Benchmark for Tm3Ni7B2 (P63/mmc)

Lattice constant c. Calculations give 14.23 Å with GGA-PBE. Measurements give 14.31 Å (298 K) and 14.231 Å (298 K).

Lattice constant a. Calculations give 5.022 Å with GGA-PBE. Measurements give 5.013 Å (298 K) and 5.007 Å (298 K).